Simulation summary

ordered LaSe₀.₅S₀.₅ (space group P4/mmm)
functional: PBEsol
volume per atom: 26 Å³/atom

AcMnOTe₂ (space group C2/m), neutral interstitial Ac, 30 atoms per supercell
functional: r2SCAN+rVV10
remark: not the ground state
density of states N(E) averaged over approximately EF ± 0.4 eV: 0.206 states/eV per atom
spin polarization ratio near the Fermi energy: 85.33 %
total spin magnetic moment of the cell: 27 Bohr magnetons
largest single-site spin moment (m_max): 4.155 Bohr magnetons